[derived from r2SCAN, and from the RPA on the lowest face (on RPBE's orbitals, with r2SCAN's relaxation)] gallium aluminum nitride Ga₂AlN₃ [Imm2, #44]: Griffith fracture toughness (RPA) = 1.124 MPa √m
[derived from r2SCAN+rVV10, and from the RPA on the lowest face (on RPBE's orbitals, with r2SCAN+rVV10's relaxation)] sodium lithium antimonide NaLi₂Sb [Fm3̄m, #225]: Griffith fracture toughness (RPA) = 0.257 MPa √m